| formula | symmetry | functional | result | observed |
|---|---|---|---|---|
| SnS₂ (stannic sulfide) | Ibam | r2SCAN+rVV10 shifted to the HSE06 gap | n (E ∥ a, λ = 589 nm) 2.33; real part of the refractive index for E ∥ b at 589 nm 2.27; c-axis refractive index at 589 nm 2.57 | SnS2 (P-3m1): refractive index = 2.85 (in the basal plane), refractive index = 2.16 (along c) |
| CsNI | C2/m | r2SCAN+rVV10 shifted to the HSE06 gap | refractive index at 589 nm nearly normal to the bc plane 1.59; real part of the refractive index for E ∥ b at 589 nm 1.62; refractive index at 589 nm at 5° to the c axis 1.66 | - |
| ZnZrF₆ (zinc fluorozirconate) | R3̄ | r2SCAN shifted to the HSE06 gap | refractive index perpendicular to the c axis at 589 nm 1.47; c-axis refractive index at 589 nm 1.48 | - |
| Mn₂CdI₆ | C2/m | r2SCAN+U+rVV10 shifted to the HSE06 gap | real part of the refractive index for E ∥ b at 589 nm 2.13; refractive index for 589 nm light polarised at an angle of 27° to the a-axis 2.17; refractive index at 589 nm at 35° to the c axis 2.19 | - |
| LiGeSbO5 | C2/c | r2SCAN shifted to the HSE06 gap | refractive index at 589 nm nearly normal to the bc plane 1.81; real part of the refractive index for E ∥ b at 589 nm 1.82; refractive index at 589 nm at 9° to the c axis 1.83 | - |
| V₂O₃F | Amm2 | r2SCAN+U shifted to the HSE06 gap | n (E ∥ a, λ = 589 nm) 3.68; real part of the refractive index for E ∥ b at 589 nm 3.86; c-axis refractive index at 589 nm 3.10 | - |
| Na₂PdO₆H₆ | P3̄ | r2SCAN+rVV10 shifted to the HSE06 gap | refractive index perpendicular to the c axis at 589 nm 1.88; c-axis refractive index at 589 nm 1.93 | - |
| Sn₇Cu₄S₁₆ | R3m | r2SCAN shifted to the HSE06 gap | refractive index perpendicular to the c axis at 589 nm 3.03; c-axis refractive index at 589 nm 2.95 | - |
| Be2TeS | I-42d | r2SCAN shifted to the HSE06 gap | refractive index perpendicular to the c axis at 589 nm 2.60; c-axis refractive index at 589 nm 2.59 | - |
| C₁₃H₁₀NO₂P | C2 | r2SCAN+rVV10 shifted to the HSE06 gap | refractive index at 589 nm at 4° to the c axis 1.72; real part of the refractive index for E ∥ b at 589 nm 1.83; refractive index at 589 nm nearly normal to the bc plane 1.94 | - |
| C₆H₆Li₂O₆ | C2/m | r2SCAN+rVV10 shifted to the HSE06 gap | real part of the refractive index for E ∥ b at 589 nm 2.05; refractive index at 589 nm at 28° to the c axis 2.10; refractive index for 589 nm light polarised at an angle of 54° to the a-axis 2.26 | - |
| WNaCsF₆ | P3̄1c | r2SCAN+U shifted to the HSE06 gap | refractive index perpendicular to the c axis at 589 nm 1.47; c-axis refractive index at 589 nm 1.46 | - |
| Cu₂SrO₄ | I4₁/a | r2SCAN shifted to the HSE06 gap | refractive index perpendicular to the c axis at 589 nm 2.59; c-axis refractive index at 589 nm 3.39 | - |
| NdCs₃Sb₂O₆ | P3̄m1 | r2SCAN shifted to the HSE06 gap | refractive index perpendicular to the c axis at 589 nm 1.96; c-axis refractive index at 589 nm 1.88 | - |
| AgSeCl₅ | C2/c | r2SCAN+rVV10 shifted to the HSE06 gap | real part of the refractive index for E ∥ b at 589 nm 2.14; refractive index for 589 nm light polarised at an angle of 22° to the a-axis 2.22; refractive index at 589 nm at 49° to the c axis 2.79 | - |
| Mg₂AgCs₃Br₈ | P3̄m1 | r2SCAN+rVV10 shifted to the HSE06 gap | refractive index perpendicular to the c axis at 589 nm 1.74; c-axis refractive index at 589 nm 1.77 | - |
| K₃SbBr₆ | P2₁/c | r2SCAN+rVV10 shifted to the HSE06 gap | refractive index for 589 nm light polarised at an angle of 7° to the a-axis 2.02; refractive index at 589 nm approximately along c* 2.02; real part of the refractive index for E ∥ b at 589 nm 2.03 | - |
| CdNaCsCl₄ | P2₁/m | r2SCAN+rVV10 shifted to the HSE06 gap | real part of the refractive index for E ∥ b at 589 nm 1.65; refractive index for 589 nm light polarised at an angle of 11° to the a-axis 1.67; refractive index at 589 nm at 27° to the c axis 1.69 | - |
| Te4O9 | R-3 | r2SCAN+rVV10 shifted to the HSE06 gap | refractive index perpendicular to the c axis at 589 nm 2.30; c-axis refractive index at 589 nm 2.05 | - |
| AuNaI₂ | R3̄m | r2SCAN shifted to the HSE06 gap + spin-orbit coupling | refractive index perpendicular to the c axis at 589 nm 1.82; c-axis refractive index at 589 nm 2.26 | - |
| K₂Rb₂SI₂ | I4/mmm | r2SCAN+rVV10 shifted to the HSE06 gap | refractive index perpendicular to the c axis at 589 nm 1.74; c-axis refractive index at 589 nm 1.77 | - |
| IrAgS₂ | R3̄m | r2SCAN shifted to the HSE06 gap | refractive index perpendicular to the c axis at 589 nm 3.59; c-axis refractive index at 589 nm 4.03 | - |
| Na2Ga2Te3 | C2/m | r2SCAN+rVV10 shifted to the HSE06 gap | refractive index at 589 nm at 5° to the c axis 3.12; real part of the refractive index for E ∥ b at 589 nm 3.15; refractive index at 589 nm nearly normal to the bc plane 3.15 | - |
| CsYB₄H₁₆ | I4₁/a | r2SCAN shifted to the HSE06 gap | refractive index perpendicular to the c axis at 589 nm 1.58; c-axis refractive index at 589 nm 1.57 | - |
| Co₂NiF₆ | P4₂/mnm | r2SCAN+U shifted to the HSE06 gap | refractive index perpendicular to the c axis at 589 nm 1.55; c-axis refractive index at 589 nm 1.57 | - |
| InSr₂KBr₆ | R3 | r2SCAN+rVV10 shifted to the HSE06 gap | refractive index perpendicular to the c axis at 589 nm 1.84; c-axis refractive index at 589 nm 1.82 | - |
| BiMnPa2O8 | I-4 | r2SCAN shifted to the HSE06 gap | refractive index perpendicular to the c axis at 589 nm 2.62; c-axis refractive index at 589 nm 2.48 | - |
| MnNpI6 | P-31m | r2SCAN+U+rVV10 shifted to the HSE06 gap | refractive index perpendicular to the c axis at 589 nm 2.48; c-axis refractive index at 589 nm 2.61 | - |
| Ba₂IF₃ | P3̄m1 | r2SCAN shifted to the HSE06 gap | refractive index perpendicular to the c axis at 589 nm 1.79; c-axis refractive index at 589 nm 1.81 | - |
| MgY₂F₈ | C2/m | r2SCAN shifted to the HSE06 gap | n(589 nm, E ⊥ ab) 1.47; real part of the refractive index for E ∥ b at 589 nm 1.49; n (E ∥ a, λ = 589 nm) 1.51 | - |
| Mg₂SrBa₃Si₄O₁₄ | Cm | r2SCAN shifted to the HSE06 gap | n (E ∥ a, λ = 589 nm) 1.66; real part of the refractive index for E ∥ b at 589 nm 1.66; c-axis refractive index at 589 nm 1.68 | - |
| Li5VO4F | Cc | r2SCAN+U shifted to the HSE06 gap | refractive index for 589 nm light polarised at an angle of 42° to the a-axis 1.70; real part of the refractive index for E ∥ b at 589 nm 1.72; refractive index at 589 nm at 29° to the c axis 1.82 | - |